Simulation summary

We ran harmonic transition-state theory on RPBE//rev-vdW-DF2 on the reaction H2* → 2 H* on Al-terminated Al3Ta(110) precovered with 17.2 Al per nm² (supercell area of 1.4 nm²) and found that its log10(k_rev/s⁻¹) at 300 °C, per site at unit coverages is 5.0 and its log10 of the reaction probability per gas-surface collision at 300 °C is -12.2.
We ran harmonic transition-state theory on r²SCAN+rVV10//rev-vdW-DF2 on H loss from SiH3CH3* to give SiH2CH3* and H* on the Si-terminated (10-12) facet of NbSi2 already carrying 16.9 Nb adatoms per nm² (supercell area of 1.53 nm²) (remark: the same calculation in rev-vdW-DF2 missed its lab check on clean surfaces' barriers; the surface itself rearranges; the layer rearranges into a lower form than its reference; an adsorbed state may be short-lived; the layer is metastable; no saddle, as the path falls straight to the products; may be too fast, as any rise to the separated fragments isn't counted) and found that its log10(k_rev/s⁻¹) at 300 °C, per site at unit coverages is 4.2.
When the elementary step Si2H6* → SiH3SiH2* + H* on NiSi(111) (Ni/Si termination, CH2CHCH2 precoverage 1.7 nm⁻²) (supercell area of 1.16 nm²) is calculated with harmonic transition-state theory on rev-vdW-DF2 (remark: this method missed its lab check on clean surfaces' barriers), the log10(k_rev/s⁻¹) at 300 °C, per site at unit coverages is 2.0 and the log10 of the reactive sticking probability at 300 °C, assuming no blocking by the layer is -0.3.
When the reaction SiH2Cl2* → SiH2Cl* + Cl* on Si-terminated PtSi(011) (axes b < a < c) precovered with 17.7 Pt per nm² (supercell area of 1.58 nm²) is calculated with harmonic transition-state theory on rev-vdW-DF2 (remark: this method missed its lab check on clean surfaces' barriers; an adsorbed state may be short-lived; the path may rise further; only an estimate, as no saddle converged; further bonds break past the saddle), the log10(k_rev/s⁻¹) at 300 °C, per site at unit coverages is 5.2.
We ran harmonic transition-state theory on rev-vdW-DF2 on the surface reaction between Al(CH3)3* and MoO2I2* giving Al(CH3)3I* and MoO2I* on molybdenum (111) (remark: this method missed its lab check on barriers; a pose with a barely broken bond is lower; the barrier may be far too high, as the path may not begin at the reactant's lowest pose; only an estimate, as no saddle converged; further bonds break past the saddle) and found that its log10(k_rev/s⁻¹) at 300 °C, per site at unit coverages is 1.2.
When the reaction Ru(hfac)2(CO)2* → Ru(hfac)(CO)2* + hfac* on Ru(0001) (hfac: hexafluoroacetylacetonate) is calculated with harmonic transition-state theory on RPBE//rev-vdW-DF2 (remark: the saddle is mainly another motion than the bond's breaking), the log10(k_rev/s⁻¹) at 300 °C, per site at unit coverages is -0.8 and the log10 of the reaction probability per gas-surface collision at 300 °C is -16.6.
We ran harmonic transition-state theory on RPBE//rev-vdW-DF2 on the surface reaction SiH3F_ads → SiH3_ads + F_ads on CoSi2(110), Co/Si termination (remark: it probably has a faster way to split; only an estimate, as no saddle converged; a reactant or product has no intact minimum) and found that its log10(k_rev/s⁻¹) at 300 °C, per site at unit coverages is 7.5.
We ran harmonic transition-state theory on r²SCAN+rVV10//rev-vdW-DF2 on the reaction HCl* → Cl* + H* on Si-terminated MnP-type RhSi(011) (axes b < a < c) precovered with 15.2 F per nm² (supercell area of 1.58 nm²) (remark: the same calculation in rev-vdW-DF2 missed its lab check on clean surfaces' barriers; the surface itself rearranges; the layer rearranges into a lower form than its reference; an adsorbed state may be short-lived; the layer has a lower arrangement that the search missed; may include a further rebuilding of the surface; the layer is metastable; only an estimate, as no saddle converged; may be too fast, as any rise to the separated fragments isn't counted; a reactant or product has no intact minimum) and found that its log10(k_rev/s⁻¹) at 300 °C, per site at unit coverages is 7.3.
We ran harmonic transition-state theory on RPBE//rev-vdW-DF2 on the reaction W((CH3)3CN)* → W(CH3C(CH2)(CH3)N)* + H* on W(110) (remark: the barrier may be too low, as DFT didn't follow the whole path) and found that its log10(k_rev/s⁻¹) at 300 °C, per site at unit coverages is 4.6.
When the reaction Ti(CH3CH(CH3)O)(NH3)* → Ti(CH3CH(CH3)OH)(NH2)* on N/Ti-terminated TiN(100) is calculated with harmonic transition-state theory on rev-vdW-DF2 (remark: this method missed its lab check on barriers), the log10 kr (s⁻¹) for the reverse reaction at 300 °C is 10.3.
When the reaction Ti(CH3)Cp2* → Ti(CH3)(Cp)* + (Cp)* on Si/Ti-terminated Ti5Si3(0001) is calculated with harmonic transition-state theory on optB88-vdW//rev-vdW-DF2 (remark: the same calculation in rev-vdW-DF2 missed its lab check on barriers; the program warned about an electronic state; an earlier saddle may be higher), the log10(k_rev/s⁻¹) at 300 °C, per site at unit coverages is 4.5.
We ran harmonic transition-state theory on rev-vdW-DF2 on the reaction CH3NCH2* → CH3NCH* + H* on Al/Ru-terminated RuAl(110) (remark: this method missed its lab check on barriers) and found that its log10(k_rev/s⁻¹) at 300 °C, per site at unit coverages is 7.2 and its log10 of the reaction probability per gas-surface collision at 300 °C is 0.0.
When SiH3Cl* → SiH2Cl* + H* on Si-terminated C54-TiSi2(111) with preadsorbed N(CH3)2 at 3.7 nm⁻² (supercell area of 1.36 nm²) is calculated with harmonic transition-state theory on RPBE//rev-vdW-DF2 (remark: the layer rearranges into a higher form than its reference, and a lower one may exist; no saddle, as the path falls straight to the products), the log10(k_rev/s⁻¹) at 300 °C, per site at unit coverages is 6.4.
When CH3C(CH)NH2* dissociating to CH2C(CH)NH2* + H* on Al/Cu-terminated θ-CuAl2(101) is calculated with harmonic transition-state theory on rev-vdW-DF2 (remark: this method missed its lab check on barriers; the surface itself rearranges), the log10(k_rev/s⁻¹) at 300 °C, per site at unit coverages is 6.2.
When SiH3CH3* dissociation to CH3* and SiH3* on the Si-terminated Mo3Si(110) surface at a precoverage of 5.9 I nm⁻² (supercell area of 1.35 nm²) is calculated with harmonic transition-state theory on rev-vdW-DF2 (remark: this method missed its lab check on clean surfaces' barriers; an adsorbed state may be short-lived; the layer rearranges into a higher form than its reference, and a lower one may exist), the log10(k_rev/s⁻¹) at 300 °C, per site at unit coverages is 10.3.
When the formation of SiH3SiH2SiH2* and HF* from Si3H8* and F* on Si-terminated MoSi2(10-11) (hexagonal phase) is calculated with harmonic transition-state theory on r²SCAN+rVV10//rev-vdW-DF2 (remark: the same calculation in rev-vdW-DF2 missed its lab check on barriers; a bond is so stretched that an adsorbate may be little more than its pieces; the surface itself rearranges), the log10(k_rev/s⁻¹) at 300 °C, per site at unit coverages is 0.7.
When the reaction Ir(C2H4)2(Cp)* → Ir(cyclo[CCHCHCHCH])(C2H4)2* + H* on Ir(100) is calculated with harmonic transition-state theory on RPBE//rev-vdW-DF2 (remark: an adsorbate's ring lies on the surface, and has nearly left its metal), the log10(k_rev/s⁻¹) at 300 °C, per site at unit coverages is -15.6.
When TaCl4* + NH* formation from Ta(NH)Cl4* on the (10-11) plane of ε-TaN with a terminating N layer is calculated with harmonic transition-state theory on optB88-vdW//rev-vdW-DF2 (remark: the same calculation in rev-vdW-DF2 missed its lab check on barriers; the saddle has no imaginary mode on a rigid slab; the barrier may be too low, as DFT didn't follow the whole path), the log10(k_rev/s⁻¹) at 300 °C, per site at unit coverages is -0.1.
We ran harmonic transition-state theory on RPBE//rev-vdW-DF2 on the reaction CH4* → CH3* + H* on Co/Si-terminated CoSi(100) precovered with 6.8 CH3 per nm² (1.17 nm² cell) (remark: the layer rearranges into a higher form than its reference, and a lower one may exist) and found that its log10(k_rev/s⁻¹) at 300 °C, per site at unit coverages is 11.4.
We ran harmonic transition-state theory on RPBE//rev-vdW-DF2 on H2O* + F* → HF* + OH* on Rh(111) predosed to 11.9 F per nm² (supercell area of 1.01 nm²) (remark: an adsorbed state may be short-lived; the barrier may be too low, as DFT didn't follow the whole path) and found that its log10(k_rev/s⁻¹) at 300 °C, per site at unit coverages is 1.8.
When the reaction Hf(N(CH3)2)3(Cp)* → Hf(N(CH3)2)2(Cp)* + N(CH3)2* on Hf/N-terminated HfN(100) is calculated with harmonic transition-state theory on RPBE//rev-vdW-DF2 (remark: only an estimate, as no saddle converged), the log10(k_rev/s⁻¹) at 300 °C, per site at unit coverages is -3.9 and the log10 of the reaction probability per gas-surface collision at 300 °C is -18.7.
When the reaction Ni(CH2CHCH2)(Cp)* → Ni(cyclo[CCHCHCHCH])(CH2CHCH2)* + H* on Al-terminated NiAl(100) is calculated with harmonic transition-state theory on r²SCAN+rVV10//rev-vdW-DF2 (remark: the same calculation in rev-vdW-DF2 missed its lab check on barriers; an adsorbate's ring lies on the surface, and has nearly left its metal), the log10(k_rev/s⁻¹) at 300 °C, per site at unit coverages is -5.0.
We ran harmonic transition-state theory on optB88-vdW//rev-vdW-DF2 on the reaction C2* → 2 C* on Al/Co-terminated CoAl(110) precovered with 14.3 Al per nm² (supercell area of 0.91 nm²) (remark: the same calculation in rev-vdW-DF2 missed its lab check on clean surfaces' barriers; the surface itself rearranges; the barrier may be too high, as the path starts above the reactants' lowest state) and found that its log10(k_rev/s⁻¹) at 300 °C, per site at unit coverages is -3.2.
We ran harmonic transition-state theory on RPBE//rev-vdW-DF2 on SiH2(CH3)2* → SiH2CH3* + CH3* on Ni(111) (remark: the path may rise further; it probably has a faster way to split; only an estimate, as no saddle converged; further bonds break past the saddle) and found that its log10(k_rev/s⁻¹) at 300 °C, per site at unit coverages is 5.5 and its log10 of the reaction probability per gas-surface collision at 300 °C is -6.5.